Na<sub>2</sub>CoSnO<sub>4</sub> in C2/m | PBEsol+U | total magnetic moment per atom: 0.38 μ_B/atom
Y3AlN4 in R-3m, on the lattice of Sc3AlN4 | DFT (LDA) (remark: doubtful) | density of states N(E) averaged over approximately E<sub>F</sub> ± 0.2 eV: 0.028 states/eV per atom
ZrSi2O6 in C222, +4.5% biaxial strain in the (010) plane, other dimensions held | rigid-ion Morse (force field) | elastic strain energy: 49.03 meV/atom | mean in-plane normal stress in the tension-positive convention: 9.177 GPa
Li<sub>3</sub>In in Fm-3m | PET-OMat-S (machine-learned potential) | K<sub>0</sub>: 24 GPa
SrPbTi2O6 in Pmm2 | DFT-PBEsol | K<sub>0</sub>: 127 GPa
brucite-type H<sub>2</sub>CoO<sub>2</sub>, +1.6% biaxial strain in the (0001) plane, other dimensions held | rev-vdW-DF2 | total magnetic moment per atom: 0.60 μ_B/atom
Mo2Se3Te in Imm2, +3% biaxial strain in the (010) plane | rev-vdW-DF2 | electron band mass: 0.68 m₀
SiC in Cm, +1.6% uniaxial strain along [010] | GFN1-xTB (tight binding) | density of states N(E) averaged over approximately E<sub>F</sub> ± 0.2 eV: 0.343 states/eV per atom | elastic strain energy: 1.178 meV/atom | uniaxial stress (tension positive): 1.945 GPa
MgSnO<sub>2</sub> in P3m1, on the lattice of MgZnO2 | DFT-PBEsol | density of states N(E) averaged over approximately E<sub>F</sub> ± 0.4 eV: 0.173 states/eV per atom
hexagonal-diamond Ge in P6<sub>3</sub>/mmc, -2.25% uniaxial strain along [11-20] | DFT-PBE | elastic strain energy: 4.757 meV/atom | uniaxial stress (tension positive): -2.850 GPa
PtCo<sub>2</sub>Si<sub>6</sub> in P-3m1 | DFT-PBEsol | lowest optical phonon frequency at Γ (imaginary shown as negative): 72.82 cm-1
Ta<sub>5</sub>VC<sub>4</sub> in P-3m1 | DFT-PBEsol | formation energy per atom: -0.34 eV per atom
CoSi in P63/mmc | DFT-PBE (remark: doubtful: it includes the strain energy of another functional's geometry) | formation energy per atom: -0.35 eV per atom [experiment: CoSi (FeSi type, P213): formation enthalpy -24 kcal/mol]
Ti<sub>2</sub>Pt<sub>2</sub>S<sub>4</sub>Te<sub>3</sub>Se, freestanding sheet, on the lattice of Sn2Pt2S4Te3Se | DFT-PBEsol (remark: doubtful) | electron work function: 5.03 eV
Sn2GeSi7 in R3m, +1.5% biaxial strain in the (0001) plane | DFT-r2SCAN | average volume per atom: 23.6 Å3/atom
Si<sub>3</sub>GeO<sub>8</sub> in R-3, +3% biaxial strain in the (0001) plane, other dimensions held | DFT-PBEsol | mean nearest-neighbour distance: 1.842 angstrom | smallest first-neighbour distance of silicon: 1.807 angstrom | largest Si–ligand distance in the first coordination shell: 1.923 angstrom